r2SCAN predicts that CsAsO2 (space group P3121) has a crystallographic density Dx of 4.424 g/cm3, a mean nearest-neighbour (NN) spacing of 2.060 angstrom, a unit-cell edge length a of 6.343 angstrom, a c-axis lattice parameter of 7.750 angstrom and a mean bond length between the As site and its 2 nearest neighbours of 1.698 angstrom.

r2SCAN predicts that GaAl2Zn3Au3Hf3 (space group P-1) has a crystallographic density Dx of 11.82 g/cm3, a mean nearest-neighbour (NN) spacing of 2.828 angstrom, a unit-cell edge length a of 5.807 angstrom, a b of 9.014 angstrom, a c-axis lattice parameter of 9.152 angstrom and a mean bond length between the Hf site and its 12 nearest neighbours of 2.883 angstrom.

r2SCAN gives MgCd4STe4 (space group R3m) a crystallographic density Dx of 5.136 g/cm3, a mean nearest-neighbour (NN) spacing of 2.738 angstrom, a unit-cell edge length a of 4.530 angstrom, a c-axis lattice parameter of 55.48 angstrom and a mean bond length between the Mg site and its 4 nearest neighbours of 2.783 angstrom.

r2SCAN+D3(BJ) gives Zr2TiHfO8 (space group C2) a crystallographic density Dx of 5.593 g/cm3, a mean nearest-neighbour (NN) spacing of 2.031 angstrom, a unit-cell edge length a of 9.085 angstrom, a b of 6.368 angstrom, a c-axis lattice parameter of 5.510 angstrom and a lattice parameter β (conventional cell) of 90.39 °.

PBEsol predicts that IrCo2AgAl4 (space group C2/m) (C2/m order) has a crystallographic density Dx of 8.433 g/cm3, a mean nearest-neighbour (NN) spacing of 2.520 angstrom, a unit-cell edge length a of 7.344 angstrom, a b of 12.39 angstrom, a c-axis lattice parameter of 7.328 angstrom and a lattice parameter β (conventional cell) of 111.3 °.

PBEsol gives Pb4CuS2Te3 (space group I4mm) a crystallographic density Dx of 7.798 g/cm3, a mean nearest-neighbour (NN) spacing of 2.821 angstrom, a unit-cell edge length a of 4.203 angstrom, a c-axis lattice parameter of 32.29 angstrom and a mean bond length between the Cu site and its 6 nearest neighbours of 2.844 angstrom.

HSE06 gives Li2MgPbS4 (space group I-4) a crystallographic density Dx of 3.403 g/cm3, a mean nearest-neighbour (NN) spacing of 2.443 angstrom, a unit-cell edge length a of 5.701 angstrom, a c-axis lattice parameter of 11.22 angstrom and a mean bond length between the Pb site and its 4 nearest neighbours of 2.488 angstrom.

r2SCAN gives WCoCa2O6 (space group P21/c) (AFM stacking of FM (001) layers) a crystallographic density Dx of 5.984 g/cm3 and a mean nearest-neighbour (NN) spacing of 2.023 angstrom.